DFT results

compound; symmetry; case; theory; remark; result
zirconium(IV) silicate (ZrSiO4); I4_1/amd, no. 141; (Al_Si–V_O) defect complex, charge-state-specific ground-state geometry; r²SCAN; not checked against measurements; "Ω_rel for q = +1 with EF at the valence-band maximum 3.3 Å3; relaxation volume in charge state +1 with the Fermi level at the conduction band minimum 7.7 Å3; linear strain dependence of the formation energy under in-plane biaxial tension on (001), defect charge +1, Fermi level pinned at the valence band edge -46 meV/%; dE_f/dε for uniaxial stress ∥ [100] (ε > 0 in tension, q = +1, EF = E_VBM, min. over orientations) -89 meV/%; formation energy change per unit tensile strain under [100] uniaxial stress, highest value over orientations, q = +1, EF at the valence band maximum 45 meV/%"
gaseous Pd(OH)(Me-amd)⁺; -; doublet, cation of: (N,N'-dimethylacetamidinato)(hydroxo)palladium; PBE0-D3(BJ)//ωB97X-D3(BJ); -; electronic energy of the S = 3/2 state relative to the S = 1/2 state 0.54 eV